MoRh8 (I4/mmm), -3% biaxial strain in the (001) plane, other dimensions held / WC / DOS near E$_F$ (about ±0.2 eV): 0.953 states/eV per atom
TiTaRu$_3$Al$_3$ (Pmm2) / PBEsol / formation energy from the elements: -0.40 eV per atom